Calculated properties

| Compound | Space group | Case | Method | Result |
|---|---|---|---|---|
| Y3Ni2Au | P4/mmm | 197Au Mössbauer spectrum | r2SCAN meta-GGA | Au Mössbauer ΔE_Q -0.50 mm/s; gold electric field gradient (V_zz) -4.75 ×10²¹ V/m²; Au-site field-gradient asymmetry parameter 0.00 |
| BaAuZnGe2 | I-4m2 | - | r2SCAN meta-GGA | G 23.5 GPa; Young's modulus 63.0 GPa; Ranganathan–Ostoja-Starzewski anisotropy index 0.76 |